Simulation summary

According to DFT (r2SCAN), tetragonal GeSi2 (space group I4_1/amd) (uniaxially strained by +1% along [100]) has a c-axis lattice parameter of 16.43 Å, a density ρ of 3.393 g/cm^3, a mean nearest-neighbour (NN) spacing of 2.376 Å, a shortest Si–neighbor distance in the first coordination shell of 2.361 Å, a longest Si bond length in the first coordination shell of 2.407 Å and a ⟨ε⊥⟩ of -0.176 %.
According to hybrid DFT (HSE06), tetragonal InGaAl2N4 (space group I-42m) (biaxial ε∥ = +1.2%, (001) plane) has a calculated band-gap energy of 3.10 eV.
At the PET-OMat-S (machine-learned potential) level, RhPt2Zn (space group Cmmm) (-4.5% biaxial strain in the (001) plane) (remark: without LO-TO splitting) shows a highest optical phonon frequency at Γ of 249 cm⁻¹.
According to DFT (r2SCAN), rutile VO2 (space group P42/mnm) (+1.5% biaxial strain in the (110) plane, other dimensions held) (remark: without LO-TO splitting) has a highest optical phonon frequency at Γ of 603 cm⁻¹. As measured, unstrained VO2 (low-temperature phase, P21/c) has a highest zone-centre phonon of 710 cm⁻¹ (infrared-active, E perpendicular to a_m, infrared spectroscopy).
According to r²SCAN+rVV10, hexagonal SrCu2Al9 (space group P6/mmm) has a DOS within ~0.4 eV of EF of 0.381 states/eV per atom.
According to DFT-PBEsol, cubic Hf3TiRh4P4 (space group P-43m) (remark: doubtful) has a static εr of 22.2.
According to DFT (r2SCAN), orthorhombic InAl4Sb5 (space group Imm2) (biaxial ε∥ = +1.5%, (001) plane) has a longest In bond length in the first coordination shell of 2.841 Å and a relative change in the (001) interplanar spacing of -1.464 %.
At the WC level, Sr2CaTe3 (space group P-3m1) shows an atomic volume of 34.3 Å³/atom.